Compound; Case; Theory; Remark; Core-level In 3d binding-energy shift (relative to its element's mean in the defect-free film) [eV]
amorphous InGaZnO4 (cooled at 270 K/ps); "In atom (neighbours O at 2.05, 2.07, 2.17, 2.24 and 2.26 Å; nearest metal Ga at 3.11 Å; 2.27 Å from the defect) at an O vacancy (charge +2; the missing O was bonded to 3 In; nearest metals In at 2.3 Å, In at 2.5 Å, In at 2.7 Å, In at 3.2 Å and Ga at 3.5 Å)"; HSE06 ΔSCF on r2SCAN geometries; "not checked against measurements; a learned potential made the glass; without the cell's charged background, about 0.2 eV higher per unit of positive charge"; 0.02
amorphous In-Ga-Zn oxide (In:Ga:Zn = 4:2:3); "In atom (with a share of the trapped electrons; neighbours O at 2.06, 2.09 and 2.24 Å; nearest metal Ga at 2.66 Å; 3.84 Å from the defect) at an O vacancy holding one H (charge -1; as H on metal; the missing O was bonded to 2 In and 1 Ga; nearest metals Ga at 1.7 Å, In at 2.1 Å, Zn at 2.7 Å, In at 3.4 Å and Zn at 3.5 Å)"; r2SCAN ΔSCF; "not checked against measurements; a learned potential made the glass; it may ionize in a larger cell; metals trap two of the electrons, and in HSE06 such forms are almost never as stable as charge +1; includes a lasting rearrangement of the glass; without the cell's charged background, about 0.2 eV higher per unit of positive charge"; -0.57
amorphous In-Ga-Zn oxide (In:Ga:Zn = 5:1:3); "In atom (neighbours O at 2.11, 2.12, 2.13, 2.15 and 2.29 Å; nearest metal In at 3.18 Å), defect-free, quenched sample 4"; HSE06 ΔSCF on r2SCAN geometries; "not checked against measurements; a learned potential made the glass"; 0.43
amorphous In2O3; "In atom (with a share of the trapped electrons; neighbours O at 2.07, 2.08 and 2.16 Å; nearest metal In at 3.05 Å; 1.76 Å from the defect) at an O vacancy (charge 0; the missing O was bonded to 4 In; nearest metals In at 1.8 Å, In at 2.2 Å, In at 2.9 Å, In at 3.0 Å and In at 3.1 Å)"; HSE06 ΔSCF on r2SCAN geometries; "not checked against measurements; a learned potential made the glass; it may ionize in a larger cell; includes a lasting rearrangement of the glass"; -0.98